Calculated properties

Co diffusion along the coincidence interface of Cu(111) with β-Si3N4(0001), matched at 9:1 surface cells, rotated by 0°, Si3N4 strained by -0.3% and -0.3%
functional: r2SCAN meta-GGA
remark: this method missed its lab check; an idealized interface
activation energy Q for diffusion parallel to [$\bar{1}$01], incl. any defect formation: 1.96 eV
activation energy Q for diffusion parallel to [1$\bar{2}$1], incl. any defect formation: 1.96 eV
activation energy in the easiest direction minus the bulk value: -0.02 eV
difference between grain-boundary and bulk activation energies plus segregation energy (lowest-barrier direction): -0.28 eV

rearranged form of fluorinated monoclinic HfO2(-111), with F, then modified (O replaced by 2 F: 4.6 per nm²), recoil ejection of HfF4 from the surface, outward normal recoil on the HfF$_4$ moiety as a whole, bridging ligands shared with neighbours included, surface coordination 2 Hf-F/2 F-Hf, Hf 1.26 Å down from the highest atom, 1.31 nm² surface cell, 0 K, 4.253 eV, one trajectory
functional: r2SCAN molecular dynamics
remark: may be off, as the trajectory didn't conserve energy well
perpendicular kinetic energy E$_⊥$ of HfF$_4$ at 32.04 fs: 2.80 eV
perpendicular kinetic energy E$_⊥$ of HfF$_4$ at 71.04 fs: 1.73 eV
perpendicular kinetic energy E$_⊥$ of HfF$_4$ at 119.04 fs: 1.04 eV
perpendicular kinetic energy E$_⊥$ of HfF$_4$ at 185.04 fs: 0.67 eV
perpendicular kinetic energy E$_⊥$ of HfF$_4$ at 263.04 fs: 0.40 eV
perpendicular kinetic energy E$_⊥$ of HfF$_4$ at 359.03 fs: 0.29 eV

reaction Ta(CH3)3Cl2(g) + 35/4 SiH2Cl2(g) → TaSi2(s) + 15/4 SiCl4(g) + 3 SiH3CH3(g) + 2 H2(g) + 9/2 HCl(g)
functional: CCSD(T) with measured sublimation enthalpies and rev-vdW-DF2's formation energy of the solid
reaction enthalpy ΔH at T = 298 K: -0.41 eV

amorphous InGaZnO_x (In/Ga/Zn molar ratio 1/3/6), O atom (neighbours Zn at 1.87 Å (which has 4 O), Zn at 1.97 Å (4 O), Zn at 2.03 Å (4 O), In at 2.23 Å (5 O); 3.72 Å from the defect) at an O vacancy (charge +2; the missing O was bonded to 1 In and 3 Zn; nearest metals Zn at 2.0 Å, Zn at 2.0 Å, In at 2.4 Å, Zn at 2.5 Å and Zn at 2.9 Å)
functional: LAK ΔSCF on r2SCAN geometries
remark: not checked against measurements; a learned potential made the glass; without the cell's charged background, about 0.2 eV higher per unit of positive charge
E$_B$(O 1s) − ⟨E$_B$(O 1s, defect-free film)⟩: 0.07 eV

amorphous HfF$_4$ model, ligand transfer F* + HI → I* + HF, which hands I to a top Hf atom (originally bonded to 6 F), surface unit cell of 1.39 nm²
functional: HSE06-D3(BJ)//r2SCAN+rVV10
remark: not checked against measurements; one site of one small amorphous model
adsorption energy before reaction (negative if bound): -0.48 eV
ΔE$_{rxn}$ (separated reactants → separated products): 0.15 eV
energy of the adsorbed products relative to the separated reactants, before desorption: -0.20 eV
energy change on desorption of the gaseous product: 0.35 eV

non-polar orthorhombic (Pbcn) HfO2 with Sc on 6.25% of the cation sites and V on 6.25% of the cation sites, stress-free, one quasi-random Hf28Sc2V2O64 cell
functional: HSE06 on r2SCAN+rVV10 geometries
remark: not checked against measurements
top of the occupied states relative to that of the polar Pca2_1 phase, anion-aligned: -0.30 eV
lowest unoccupied level relative to that of the polar Pca21 phase, aligned at the anions: 0.19 eV

reaction HCOOH* + Br* → HCOO* + HBr* on the Mo(111) surface
functional: harmonic transition-state theory on optB88-vdW//rev-vdW-DF2
remark: the same calculation in rev-vdW-DF2 missed its lab check on barriers; the path's real top is probably higher; only an estimate, as no saddle converged
log10 of the forward rate constant in s⁻¹ at 200 °C, per site at unit coverages: -1.3
log10 of the forward rate constant in s⁻¹ at 300 °C, per site at unit coverages: 1.4
log10 of the forward rate constant in s⁻¹ at 400 °C, per site at unit coverages: 3.2
log10 of the reverse rate constant in s⁻¹ at 300 °C, per site at unit coverages: 12.5

La$_2$O$_3$(0001) (hexagonal, hydroxylated, 10.0 OH/nm²), surface O atom (bonded to 3 La, and to Al of the adsorbate; 0.7 Å below the adsorbate-free surface's top heavy atom) beside the adsorbed product of the step O-H* + AlMe2(OiPr) → O-AlMe(OiPr)* + CH4, surface concentration Γ = 0.83 nm⁻²
functional: HSE06 ΔSCF on r2SCAN+rVV10 geometries
remark: its lab check passed, but had no case like this; one of several forms of this termination; the surface is metastable, as it has a lower form; the substrate's O line converged slowly; the product may have lower forms; a little less sure, as it converged slowly
oxygen 1s core-electron binding energy shift (ΔCEBE) from the same level in the substrate: 0.78 eV

B atom occupying an Cu site in amorphous Cu$_{50}$Ta$_{50}$, unweighted average over sites
functional: PBEsol on r2SCAN geometries
remark: the same calculation in r2SCAN missed its lab check; a learned potential made the glass; only 1 site gave a value; sites were chosen for an easy hop of the host's atom
vacancy-assisted diffusion activation energy measured from the Cu self-diffusion value (difference of migration barriers, less the binding to the vacancy): -0.26 eV

rutile tin dioxide (space group P4$_2$/mnm, no. 136), chromium replacing tin, charge 0, spin 1, about D2h symmetry, nucleus: Sn with 6 O at 2.06 to 2.08 Å, 3.69 Å from the atom with the most spin, mean of 4 alike
functional: HSE06 hybrid DFT
remark: the isotropic part lacks core polarization
¹¹⁹Sn isotropic hyperfine parameter: -27.1 MHz
anisotropic ¹¹⁹Sn hyperfine coupling constant b (A∥ = a + 2b): -1.16 MHz

the gas-phase protolysis SiH2I2 + PH3 → PH2SiH2I + HI
functional: PBE0-D3(BJ)//ωB97X-D3(BJ)
remark: the same calculation in ωB97M-V missed its lab check on activation energies
enthalpy of activation at 298 K (singlet pathway, from separated reactants): 81.5 kJ mol⁻¹

HfO$_2$ in the antipolar Pbca structure, dual-substituted on the cation sublattice with 6.25% Al and 3.12% W, no applied stress, one SQS realization with cell contents Hf$_{29}$Al$_2$WO$_{64}$
functional: r2SCAN+rVV10
cell volume normalised by the number of cation sites: 32.39 Å³

single Co adatom on Mg-substituted Cu(111) (Mg in 1/4 of the top layer)
functional: DFT (PBEsol)
remark: not checked against measurements; the added element's arrangement is assumed
adatom migration barrier for hopping in the most favourable direction: 0.829 eV
adatom–surface atom exchange barrier, E$_{ex}$: 0.873 eV

C on Si's site near the interface of Al2O3 on 4H-SiC(0001), 3.4 Å into the 4H-SiC from interface 1, the Si face, (0001), of 4H-SiC against Al2O3, at a site bonded to 4 C
functional: HSE06 hybrid DFT
remark: one site in one model; one charge is only metastable; this method missed its lab check
(0/-1) charge transition level above the VBM of amorphous Al$_2$O$_3$: 5.18 eV
E$_c$ − E(0/-1), amorphous Al$_2$O$_3$: 0.26 eV
0/-2 trap level above the valence band edge of 4H-SiC: 3.39 eV
energy of the 4H-SiC CBM above the 0/-2 transition level: -0.26 eV
(0/-2) charge transition level above the VBM of amorphous Al$_2$O$_3$: 4.94 eV
E$_c$ − E(0/-2), amorphous Al$_2$O$_3$: 0.50 eV

GaN (0001) bearing three Cl atoms for each four Ga atoms of the top layer, one impact of a neutral 15 eV Ar atom, normal incidence, aimed 0.1 Å from the highest Ga atom, on a line passing 1.78 Å from Cl 1.8 Å above the top and 1.85 Å from Cl 1.8 Å above the top, slab at 0 K, at the moment of greatest force on the projectile
functional: r2SCAN molecular dynamics
remark: one trajectory, not a mean
force acting on the projectile: 10.9 eV/Å
distance from the impinging particle to its closest chlorine neighbor: 2.15 angstrom
projectile depth below the topmost host atom (negative if above): -2.72 angstrom
projectile KE: 8.18 eV

Si$_{0.5}$Ge$_{0.5}$(100)-(2×1):Cl (one Cl per dimer atom), etch step (*Si)2SiCl2 + HCl(g) → (*Si)SiCl3 + *SiH (HCl breaking the Si-Si back bond; once the site has reacted with 1 HCl), reactant geometry at Si: r(Si–Cl) = 2.06, 2.07 Å and r(Si–Si) = 2.36, 2.38 Å, scissile bond 2.38 Å, A$_{cell}$ = 1.22 nm²
functional: RPBE//r2SCAN+rVV10
remark: not checked against measurements; includes the strain of a crowded layer; one random arrangement of the alloy; other bonds change too
reaction energy ΔE$_r$ (product relative to isolated reactants): 1.33 eV

ordered Hf$_{0.5}$Zr$_{0.5}$O$_2$ (space group Pc, no. 7), scandium replacing hafnium adjacent to tungsten replacing hafnium, polar orthorhombic phase, Hf and Zr in alternate (001) planes, charge 0, spin 1/2, about C1 symmetry, nucleus: O with 1 W at 2.06 Å, 2 Zr at 2.17 to 2.30 Å and 1 Hf at 2.28 Å, 2.06 Å from the atom with the most spin
functional: HSE06 hybrid DFT
¹⁷O A-tensor eigenvalue of smallest magnitude: 4.65 MHz
intermediate-magnitude principal value of the ¹⁷O hyperfine tensor: 6.10 MHz
¹⁷O A-tensor eigenvalue of largest magnitude: -9.38 MHz
core-polarisation term of the isotropic ¹⁷O HFCC: 2.20 MHz

reaction Ir(C2H4)2(Cp)* → Ir(cyclo[CCHCHCHCH])(C2H4)2* + H* on Ir(111) precovered with 5.6 CO per nm², 1.61 nm² surface supercell
functional: harmonic transition-state theory on r2SCAN+rVV10//rev-vdW-DF2
remark: the same calculation in rev-vdW-DF2 missed its lab check on clean surfaces' barriers; may be too fast, as any rise to the separated fragments isn't counted
log₁₀ of the forward rate constant k$_f$ (s⁻¹) at 200 °C: 10.6
log₁₀ of the forward rate constant k$_f$ (s⁻¹) at 300 °C: 11.0
log₁₀ of the forward rate constant k$_f$ (s⁻¹) at 400 °C: 11.3

Al$_2$O$_3$ on the As-terminated (001) face of In$_{0.5}$Ga$_{0.5}$As, As dangling bond (backed by one Al, one Ga and one In) with added F (charge -2; 0.1 Å into the In0.5Ga0.5As from the interface; nearest its centre are Al at 1.4 Å, As at 1.7 Å and F at 1.7 Å) in a stack
functional: PBEsol on HSE06 geometries
remark: atoms' shifts narrowly missed their lab check; one small model of the interface; the alloy is an ordered stand-in; the passivant doesn't stay bonded at the defect; the defect has rebonded away from its first site
initial-state Al 2p BE with the defect minus that without it, for one atom 1.4 Å from the defect center: -0.66 eV
initial-state As 3d BE with the defect minus that without it, for one atom 1.7 Å from the defect center: -1.11 eV
initial-state O 1s BE with the defect minus that without it, for one atom 2.4 Å from the defect center: -0.50 eV
initial-state Ga 2p BE with the defect minus that without it, for one atom 2.8 Å from the defect center: -0.46 eV
initial-state O 1s BE with the defect minus that without it, for one atom 2.9 Å from the defect center: -0.67 eV
initial-state O 1s BE with the defect minus that without it, for one atom 3.2 Å from the defect center: -0.62 eV

zincblende indium arsenide, aluminum interstitial, charge +3, defect conc. 1E20 cm-3, w/o free-carrier scattering
functional: PBEsol (partly with r2SCAN force constants) + T-matrix and Boltzmann transport
remark: the same calculation in r2SCAN missed its lab check on dopants that give free carriers; the defect's scattering is probably a little low; the host's gap nearly or wholly closes in this functional
lattice thermal conductivity at 300 K with a boundary scattering length of 20 nm: 2.16 W m-1 K-1
lattice thermal conductivity at 300 K with a boundary scattering length of 100 nm: 3.86 W m-1 K-1
lattice thermal conductivity at 300 K with a boundary scattering length of 1000 nm: 7.18 W m-1 K-1

α-quartz SiO2(10-10) with 7.6 vicinal silanols per nm², reaction O-H* + AlMe3 → O-AlMe2* + CH4 (first ligand exchange), 1.31 nm² cell
functional: r2SCAN+rVV10
R(H-C) in the transition-state geometry, new bond: 1.37 angstrom
R(Al-O) in the transition-state geometry, new bond: 3.15 angstrom
TS bond length of the O–H bond that is cleaved: 1.27 angstrom
TS bond length of the Al–C bond that is cleaved: 2.11 angstrom
ν$_i$(TS), lower bound: 1008 1/cm

amorphous Ga-Zn oxide (Ga:Zn = 1:5), O atom (neighbours Ga at 1.84 Å (which has 3 O), Zn at 1.98 Å (4 O), Zn at 2.01 Å (4 O), Zn at 2.26 Å (5 O); 2.86 Å from the defect) at an O vacancy (charge 0; the missing O was bonded to 2 Ga and 1 Zn; nearest metals Ga at 1.4 Å, Ga at 1.6 Å, Zn at 1.7 Å, Zn at 3.3 Å and Zn at 3.4 Å), 1 eV broadening, energy scale calibrated to ZnO's measured peak
functional: LAK with a full core hole on r2SCAN geometries
remark: not checked against measurements; a learned potential made the glass
absolute height of the 1st of 2 peaks in the oxygen K-edge absorption spectrum: 0.91 Mb
O K-edge absorption cross section at the 2nd of 2 peaks: 1.06 Mb

TS3, acid (H$_3$O⁺) hydrolysis of the Ge-O bond of Ge(OH)$_3$-OGe(OH)$_3$ (GeO$_2$ cluster), aq., 1 further explicit water, etchant at 1 mol/L, associative path; at this point: Ge-O breaks and H transfer
functional: B3LYP-D4/C-PCM
distance between the central Ge and the leaving O: 2.812 angstrom
modulus of the imaginary frequency ω$_i$: 49 1/cm

reaction CpH* → (Cp)* + H* on Al/Cu-terminated η2-CuAl(001) (axes b < c < a)
functional: optB88-vdW//rev-vdW-DF2
remark: not checked against measurements
ΔE of reaction with adsorbates at infinite separation: 0.17 eV